We ran HSE06 on Fe14AlPb intermetallic in Cmmm (remark: doubtful: the cell isn't fully relaxed) and found that its calculated band gap Eg is 0.0 eV.

When CaLi in Pm-3m is calculated with r2SCAN, the cell volume per atom is 32 Å³/atom.

We ran HSE06 on InCrBF6 in P1 (parallel spin alignment) and found that its calculated band gap Eg is 3.7 eV.

When TiMnIrNi intermetallic in P4_2/mmc is calculated with PET-OMat-S (machine-learned potential), the C44 is 106.0 GPa, the Poisson's ratio from the Hill-averaged bulk and shear moduli is 0.298, the isotropic aggregate VP is 4.975 km s⁻¹, the transverse sound velocity vt of the polycrystalline aggregate is 2.670 km s⁻¹ and the elastic-constant Debye temperature TD is 374.0 K.